Simulation summary

TiRuAl6 (P4/mmm) by HISS -> volume per atom 14.7 Å³/atom
BeZn₃SeTe₃ (Cm, monoclinic) by GGA-PBEsol (remark: without LO-TO splitting) -> top zone-centre optical mode 444 cm-1
SnSiO4 (Cmmm), -1% uniaxial strain along [001] by rigid-ion Morse (force field) -> strain-induced change in total energy 0.982 meV atom⁻¹, uniaxial stress (tension positive) -3.149 GPa
Ca₃In₂Al (Cmmm, orthorhombic), at the lattice parameters of Ca₃In₂Sn by r²SCAN -> mean distance to the closest neighbouring atom 3.301 Å, mean distance d_avg of the 14 nearest atoms from the Al site 3.535 Å
YPdSi₂ (R-3m, rhombohedral) by GGA-PBEsol -> ρ0λ averaged over transport directions 14.40 10⁻¹⁶ Ω m², product of resistivity and electron mean free path in the ab plane 13.77 10⁻¹⁶ Ω m², (ρλ)_c 15.87 10⁻¹⁶ Ω m², Voigt-Reuss-Hill Poisson ratio ν_VRH 0.333, longitudinal wave velocity of the polycrystalline aggregate 5.490 km/s, S-wave velocity of the polycrystalline material 2.747 km/s
orthorhombic silver aluminum oxide, (001) in-plane biaxial strain of -2.4% by GGA-PBEsol (remark: doubtful) -> static dielectric constant κ 9.5
3R-molybdenum(IV) sulfide, +3.6% shear, axes [1-100] and [0001] by PET-OMat-S+D3(BJ) (machine-learned potential) -> strain-induced change in total energy 1.101 meV atom⁻¹, shear stress 0.596 GPa
Pd₆Au₂CdAg₃ (I4mm, tetragonal) by TM -> volume per atom 15.9 Å³/atom
BaMgAl3 (I-4m2), +2% uniaxial strain along [100] by r²SCAN (remark: without LO-TO splitting) -> top zone-centre optical mode 309 cm-1
Mg₂Zr₂Cd (I4/mmm, tetragonal), at the lattice parameters of Mg₂Zr₂Zn by GGA-PBEsol -> electronic DOS in a window of about ±0.2 eV centered on the Fermi energy 0.816 states/eV per atom
ZrTiNb2N4 (Pmmm) by r²SCAN -> formation energy from the elements -1.51 eV per atom
Co₂SbAsTe₂ (P2₁, monoclinic) by r²SCAN -> lowest optical-branch frequency at the BZ center (negative for an imaginary mode) 99.37 cm-1
ZnInGaHfN₄ (Pm, monoclinic) by HSE -> volume per atom 13.5 Å³/atom
Ca₂PF (Pmmn, orthorhombic), (001) in-plane biaxial strain of +1% by LDA (VWN) -> calculated E_gap 1.05 eV
Sn₂GeSi (Pmm2, orthorhombic) by SevenNet-0 (machine-learned potential) (remark: doubtful: it relaxed to a cell whose proportions differ from the given one's by over 8%) -> formation energy from the elements 0.09 eV per atom
Cd2Zn2S3Se (P3m1) by r²SCAN (remark: without LO-TO splitting) -> top zone-centre optical mode 335 cm-1